Simulation summary

A free-standing (112̄0) nanofilm (thickness 0.41 nm) of hexagonal Os (osmium) in No. 194 (3-layer slab at 300 K, current in the [0001] direction) was studied in PBEsol on rescaled r²SCAN geometries (remark: not checked against measurements; functionals differ widely on its moments), where its ballistic conductance per unit width equals 8.24 G₀/nm, its ballistic conductance per unit area equals 1.56 ×10¹⁵ S/m², its ballistic conductance per area normalized to the bulk value equals 1.08 and its conductivity relative to bulk at the same constant relaxation time equals 0.537.

Within RPBE on rescaled r²SCAN geometries, a free-standing (110) nanofilm (thickness 0.68 nm) of tetragonal MoSi₂ (moly disilicide) in No. 139 (3-atomic-layer slab, ordered F adsorption on the top side at a coverage of 5.6 × 10¹⁴ atoms/cm², conduction along [11̄0] at 300 K) (remark: not checked against measurements) is found to have a ballistic conductance per unit width of 4.30 G₀/nm, a ballistic conductance per unit area of 0.486 ×10¹⁵ S/m², a ballistic conductance per area normalized to the bulk value of 4.20, a conductivity relative to bulk at the same constant relaxation time of 2.76 and a fraction of the adsorbate-free film's ballistic conductance along the same lattice direction of 0.772.